formula & space group & theory & result \\
\hline
PtSi2 & Fm-3m & HSE12s+SOC & cell volume per atom 16 Å3/atom \\
La$_{2}$Au$_{4}$Zn$_{2}$GaSn & C222 & DFT-PBEsol & DOS within ~0.4 eV of E$_{F}$ 0.556 states/eV per atom; highest zone-center phonon frequency of the computed cell 191.9 1/cm; energy of mixing ΔE$_{mix}$ (reference states: LaAu$_{2}$ZnGa and LaAu$_{2}$ZnSn, both in space group I$\bar{4}$m2) -0.061 meV per atom \\